DFT results

Formula	Symmetry	Case	Method	Remark	Isotropic hyperfine constant a(²⁵Mg) [MHz]	²⁵Mg axial hyperfine parameter b (A∥ = a + 2b) [MHz]
MgO	-	defect pair of Ga replacing Mg and a Mg-site vacancy, charge 0, spin 1/2, about Cs symmetry, nucleus: Mg with 6 O at 2.01 to 2.23 Å, 2.23 Å from the atom with the most spin	hybrid DFT (HSE06)	HSE06, which gave the structure, may spread the hole too far; the isotropic part lacks core polarization	5.53	-0.83
bixbyite In2O3	Ia-3	Mg on In's site next to Zr on In's site, charge +1, spin 1/2, on the In site with 6 O at a mean 2.18 Å and the In site with 6 O at a mean 2.19 Å, about C1 symmetry, nucleus: Mg with 6 O at 2.12 to 2.20 Å, part of the defect, 2.19 Å from the atom with the most spin	PBEsol on HSE06 geometries	the isotropic part lacks core polarization	1.77	-0.15
4H-CSi	P6_3mc, hexagonal	defect pair of Mg replacing Si and Sc replacing Si, 4H polytype, charge -1, spin 1, on the hexagonal site of Si and the quasi-cubic site of Si, about C1 symmetry, nucleus: Mg with 4 C at 2.06 to 2.14 Å, part of the defect, 2.09 Å from the atom with the most spin	hybrid DFT (HSE06)	the ground state is unsure; the isotropic part lacks core polarization	5.74	-1.60
baddeleyite-type HfO2	-	defect pair of C replacing O and Mg replacing Hf, charge 0, spin 1, on the O site with 3 Hf at a mean 2.08 Å, about C1 symmetry, nucleus: Mg with 6 O at 1.99 to 2.31 Å and 1 C at 2.36 Å, part of the defect, 2.36 Å from the atom with the most spin	DD-PBE0 on HSE06 geometries	the ground state is unsure; the isotropic part lacks core polarization	0.83	-0.36